DFT results

Formula, Symmetry, Case, Theory, Remark, Net spin on the atom (in its Voronoi cell) [electrons]
monoclinic HfO2, P21/c, "Lu on Hf's site next to Y on Hf's site, charge -1, spin 1/2, about C1 symmetry, nucleus: Hf with 7 O at 2.05 to 2.21 Å, 2.1 Å from the atom with the most spin", PBEsol on HSE06 geometries, this charge is never the stable one, -0.012
4H-SiC, -, "nearest-neighbor Si_C–Ti_Si pair, 4H polytype, charge -1, spin 1/2, on the quasi-cubic site of C and the quasi-cubic site of Si, about Cs symmetry, nucleus: Ti with 4 C at 1.98 to 2.36 Å and 3 Si at 2.35 to 2.64 Å, part of the defect and with the most spin", r2SCAN on HSE06 geometries, a mean over unlike nuclei or directions, 0.562